First-principles data

* Li4Fe3F12 (C2, No. 5): r2SCAN+U magnetization M 0.32 μB per atom
* NaLaVO4 (Cmcm): r2SCAN+U magnetization M 0.00 μB per atom
* Zr3Ir (Pm-3n, No. 223): DFT (r2SCAN) magnetization M 0.00 μB per atom
* Ta3NiSe (P4/nmm, No. 129): r2SCAN+rVV10 magnetization M 0.00 μB per atom
* Y2C3 (I-43d): DFT (r2SCAN) magnetization M 0.00 μB per atom
* CaPt (P63/mmc): DFT (r2SCAN) magnetization M 0.00 μB per atom
* Hf2As3PS4 (R3m, No. 160): r2SCAN+rVV10 magnetization M 0.00 μB per atom
* Nb9Se (Cmcm, No. 63): DFT (r2SCAN) magnetization M 0.00 μB per atom
* Na2WTcO6 (C2/m): hybrid DFT (HSE06) magnetization M 0.00 μB per atom
* TiSnSb (Fddd, No. 70): DFT (PBE) magnetization M 0.00 μB per atom
* Mn2Cr5O12 (P-1): r2SCAN+U magnetization M 1.05 μB per atom
* CsRbGeF6 (P3m1, No. 156): hybrid DFT (HSE06) magnetization M 0.00 μB per atom
* Sn2Sb4Te2Se3 (R-3m, No. 166): DFT (PBE) magnetization M 0.00 μB per atom
* Na3Mn3BiP2 (C2/m): r2SCAN+rVV10 magnetization M 0.00 μB per atom
* BiRuTcO6 (P312, No. 149): DFT (r2SCAN) magnetization M 0.00 μB per atom
* TlTi2SbO6 (R3): r2SCAN+rVV10 magnetization M 0.00 μB per atom